Formula, Symmetry, System, Method, Remark, Result, experiment
In8As8SeS31, P1, -, HSEsol, -, average volume per atom 25.5 A^3/atom, -
Sr8MgMn15Sb16, #8, -, r2SCAN+rVV10, -, formation enthalpy -0.68 eV per atom, -
(011) Y2TeS2 surface, #71, -, r2SCAN+rVV10, -, surface energy σ 0.52 J m⁻², -
Ag2AlBSe4, #82, -, r²SCAN, -, mass density 5.41 g cm⁻³; decomposition energy ΔEd (compound minus competing phases) 37 meV per atom; cohesive energy Ec 3.63 eV per atom, -
(110) Nb2Mo surface, #139, -, r²SCAN, -, workfunction 4.49 eV, -
(102) BaS3 surface, #113, -, r²SCAN, -, surface energy σ 0.40 J m⁻², -
(301) Ba2Ir3O9 surface, #197, -, r²SCAN, -, surface energy σ 1.18 J m⁻², -
Sr3Ga4O9, P-1, interstitial C, "r2SCAN, against HSE06's band edges", -, "donor ionization energy 1.32 eV; defect acceptor level above the valence band edge 3.61 eV; trap depth of the deepest defect level, relative to the nearest band edge 1.75 eV", -
ReTeSe, F-43m, (111) surface, r²SCAN, may be polar, surface energy σ 0.81 J m⁻², -
CaSn3S4, #8, -, an optimally tuned hybrid with spin-orbit coupling, -, calculated band-gap energy 1.48 eV, -
Al2TeSe2, #166, -, r2SCAN+rVV10, -, magnetization M 0.00 Bohr magnetons per atom, -
InGa3O6, #2, -, HSE06, -, calculated band-gap energy 3.76 eV, (In0.25Ga0.75)2O3 (alloy): band gap = 4.55 eV (film)
Pt3Cd2Ga, #166, -, r²SCAN, -, calculated band-gap energy 0.00 eV, -
ThSbTe, P4/nmm, (001) surface, r²SCAN, -, surface energy σ 0.35 J m⁻², -
Sr8Hf7VN16, C2/m, -, r2SCANh, -, formation enthalpy -1.50 eV per atom, -
In17NbSe27, #1, -, r2SCAN+rVV10, -, average volume per atom 26.0 A^3/atom, -
Zr6Pd7Ga16, #225, -, r²SCAN, -, average volume per atom 16.5 A^3/atom, -
AgHg2BSe4, #82, -, r2SCAN+rVV10, -, elongation of the crystal's equilibrium form 1; degree of flatness of the equilibrium particle shape 1.2; proportion of the equilibrium particle surface occupied by the dominant facet type 80 %; weighted surface energy of the Wulff shape 0.32 J m⁻²; formation energy ΔEf for a 5 nm crystallite -0.099 eV per atom; sphericity of the Wulff shape 0.90, -
NpTaO4, #13, -, r²SCAN, -, G 67 GPa; modulus of elasticity 175 GPa, -
(100) HoCr4Al8 surface, #139, -, "the study of a molecule's splitting in DFT (r2SCAN, on a path from the gas that only a learned potential relaxed)", on the Al side of (100), "Ea(H2(g) dissociative adsorption, r2SCAN) 0 eV", -
Cs2LiSbCl6, #225, -, r2SCAN+rVV10, -, mass density 3.57 g cm⁻³; decomposition energy ΔEd (compound minus competing phases) -3 meV per atom; cohesive energy Ec 3.23 eV per atom, -
LaRuSn2, #63, -, r²SCAN, -, average volume per atom 23.6 A^3/atom, -
(210) GdCu4Au surface, #216, -, r²SCAN, -, surface energy σ 1.60 J m⁻², -
ZrCoP, #62, -, r²SCAN, -, average volume per atom 13.8 A^3/atom, -
(201) Ti3VC4 surface, #65, -, r²SCAN, -, surface energy σ 1.56 J m⁻², -
Mg2GaSbO6, #146, -, r²SCAN, -, formation enthalpy -2.32 eV per atom, -
Ca3Ag2Sn, #63, -, r²SCAN, -, G 20 GPa; modulus of elasticity 50 GPa, -
tetragonal V5Si3, -, -, PBEsol, -, B0 209 GPa, -
BiScSe, #62, -, r²SCAN, -, average volume per atom 31.2 A^3/atom, -
TiTaN, P3m1, (01-13) surface, r2SCAN+rVV10, -, surface energy σ 3.29 J m⁻², -
K2ZnCl4, #62, -, r2SCAN+rVV10, -, mass density 2.47 g cm⁻³; decomposition energy ΔEd (compound minus competing phases) 8 meV per atom; cohesive energy Ec 3.21 eV per atom, -
Sn8O8(TeO4)(SO4)7, #5, carriers: electrons, "HSE06 with spin-orbit coupling where it matters, at 300 K", -, electron density-of-states effective mass (HSE06) 0.87 mₑ, -